Simulation summary

| Crystal | System | Functional | Remark | Initial-state O 1s binding-energy shift (relative to its element's mean in the defect-free film) [eV] |
|---|---|---|---|---|
| low-density a-InGaZnO4 (ρ = 5.24 g/cm³) | O atom (neighbours Zn at 1.99 Å (which has 4 O), Zn at 2.08 Å (4 O), In at 2.10 Å (5 O), In at 2.19 Å (6 O)), defect-free, quenched sample 6 | r²SCAN | not checked against measurements; a learned potential made the glass | 0.14 |